DFT results

| compound | symmetry | functional | n-type pinning energy below the CBM [eV] | p-type pinning energy relative to the VBM [eV] | minimum of the electron and hole doping limits [eV] |
|---|---|---|---|---|---|
| tetragonal MgAl6SiAs8 | P-42m | the study of doping limits (r2SCAN, against HSE06's band edges) | 0.66 | 0.83 | 0.66 |